PBEsol run on body-centered cubic V, Ti on a lattice site (Ti(V)), 1/32 substitution finished: near-Fermi-level density of states (DOS, window half-width ≈ 0.4 eV) = 1.611 states/eV per atom